Calculated properties

Task: estimate the r2SCAN+rVV10 result for RbInBr4 [I41/a].
Answer: mass per unit volume 3.93 g/cm³, energy above the convex hull of competing phases 20 meV atom⁻¹ and E_coh 2.92 eV/atom

Task: estimate the r2SCAN result for Rb2TlSbI6 [R3].
Answer: mass per unit volume 4.30 g/cm³ and E_coh 2.36 eV/atom